Calculated properties

Ba2HgSbBi [Cmc2_1]
functional: r²SCAN+D4+SOC
remark: doubtful: it includes the strain energy of another functional's geometry
E_form: -0.97 eV atom⁻¹

Ba2Sr3Pd [Immm]
functional: BEEF-vdW
electronic DOS in a window of about ±0.2 eV centered on the Fermi energy: 0.974 states/eV per atom